Calculated properties

According to r²SCAN, an O atom (bonded to 2 In and 1 Ga; 2.55 Å from the defect) at an O vacancy holding one H (charge -1; as H on metal; the missing O was bonded to 3 In and 1 Zn; nearest metals Zn at 1.7 Å, In at 2.0 Å, In at 2.3 Å, In at 2.3 Å and Zn at 3.0 Å) in InGaZnO4 (amorphous) (remark: not checked against measurements; a learned potential made the glass; it may ionize in a larger cell; metals trap two of the electrons, and in HSE06 such forms are almost never as stable as charge +1; without the cell's charged background, about 0.2 eV higher per unit of positive charge; with the core hole its sign may differ) has an initial-state O 1s binding-energy shift (relative to its element's mean in the defect-free film) of -0.27 eV and an initial-state O 1s binding-energy shift (relative to the same atom without the defect) of -0.17 eV.